Simulation summary

| Compound | Space group | System | Functional | Remark | Result |
|---|---|---|---|---|---|
| clean ruthenium (0001) surface | - | ordered monolayer of the thiol C18H38S (R-SH → RS* + ½ H2, R = octadecyl), Γ = 5.29 molecules nm⁻², 1/cell | optB88-vdW on rev-vdW-DF2 geometries | this kind of calculation missed its lab check; such changes were mostly too negative; noisy by about 0.05 eV | change in work function on coating -2.40 eV |
| SiF3I adsorbed on the Co/Si-terminated CoSi2(110) surface | - | - | rev-vdW-DF2 | this method missed its lab check | adsorption energy (negative if bound) -0.50 eV; formation energy (against HF(g), SiH4(g), HI(g) and H2(g)) -4.93 eV |
| amorphous mixed oxide of indium, gallium and zinc in the atomic proportions 4:1:1 | - | O atom (bonded to 1 In and 3 Zn; 3.79 Å from the defect) at interstitial H (charge -1; as a hydroxyl; nearest metals Zn at 2.4 Å, In at 2.5 Å, Zn at 2.7 Å, In at 2.8 Å and In at 3.0 Å) | HSE06 on r2SCAN geometries | such values missed their lab check; a learned potential made the glass; it may ionize in a larger cell; metals trap two of the electrons, and in HSE06 such forms are almost never as stable as charge +1 | quadrupole coupling C_Q of ¹⁷O 3.31 MHz |
| Aurivillius-phase strontium bismuth tantalate | Cmc2_1 | Co interstitial | HSE06 hybrid DFT | a lower state may be missing; less sure for a partly filled d or f shell; the host's gap is unsure; this method missed its lab check | transition level above valence band (+4/+3) 0.98 eV; transition level below conduction band (+4/+3) 2.78 eV; transition level above valence band (+3/+2) 1.73 eV; transition level below conduction band (+3/+2) 2.03 eV; transition level above valence band (+2/+1) 2.81 eV; transition level below conduction band (+2/+1) 0.94 eV |
| substrate-free Hf0.5Zr0.5O2 film 8 cation layers thick, cut parallel to the (112) plane of the tetragonal P42/nmc crystal | - | indexed with a = 3.6 Å, b = 3.6 Å, c = 5.2 Å, Hf and Zr on alternating planes, each surface with 1 × (2 Cl in place of one O) per 37 Å² | r2SCAN on r2SCAN+rVV10 geometries | not checked against measurements; it may have no barrier to the lower form; rough, as the bare film leaves this phase; only metastable | energy change from the bare film (per O replaced by 2 Cl, taking up HCl and giving off H2O, negative if favorable) -2.278 eV |
| isolated neutral Os–Tl atom pair | - | lowest state found, referenced to the free atoms | scalar-relativistic CCSD(T) | not checked against measurements | interaction energy (0.45 Å apart) 8068.8 eV; interaction energy (1 Å apart) 354.2 eV; interaction energy (1.1 Å apart) 226.6 eV |
| bare Al(111) | - | I atom (bonded to Si, and to Al of the surface; one of 2 alike) of intact adsorbed SiH2I2, coverage 0.91 per nm² | RPBE ΔSCF on r2SCAN+rVV10 geometries | its lab check passed, but had no case like this | core-level I 3d5/2 binding energy (from the Fermi level, calibrated to one measured line) 619.48 eV |
| amorphous In-Zn oxide (In:Zn = 1:1) | - | In atom (bonded to 6 O; 3.69 Å from the defect) at interstitial H (charge -1; as a hydroxyl; nearest metals In at 2.6 Å, In at 2.7 Å, In at 3.2 Å, In at 3.2 Å and In at 3.4 Å) | r2SCAN meta-GGA | such values missed their lab check, which had only other elements; a learned potential made the glass; it may ionize in a larger cell; metals trap two of the electrons, and in HSE06 such forms are almost never as stable as charge +1 | quadrupole coupling C_Q of ¹¹⁵In -202 MHz; field-gradient asymmetry η 0.37 |